DFT results

amorphous Ge0.26As0.36Se0.38 by r2SCAN with HSE06's shift (remark: a learned potential made the glass) => refractive index at 1550 nm 3.167
amorphous Ge0.39Sb0.1Te0.51 by r2SCAN with HSE06's shift (remark: a learned potential made the glass) => refractive index at 1550 nm 5.062
amorphous Si0.14As0.35Te0.51 by r2SCAN with HSE06's shift (remark: a learned potential made the glass) => refractive index at 1550 nm 3.543
amorphous Ge0.16Si0.11P0.06Se0.67 by r2SCAN with HSE06's shift (remark: a learned potential made the glass) => refractive index at 1550 nm 2.317
amorphous Ge0.26Si0.07P0.14Te0.53 by r2SCAN with HSE06's shift (remark: a learned potential made the glass) => refractive index at 1550 nm 4.259
amorphous Ge0.36As0.26Te0.38 by r2SCAN with HSE06's shift (remark: a learned potential made the glass) => refractive index at 1550 nm 4.571
amorphous Ge22In14S58Se6 by r2SCAN with HSE06's shift (remark: a learned potential made the glass) => refractive index at 1550 nm 2.271
amorphous Ge0.07Sb0.06Te0.8Se0.07 by r2SCAN with HSE06's shift (remark: a learned potential made the glass) => refractive index at 1550 nm 4.628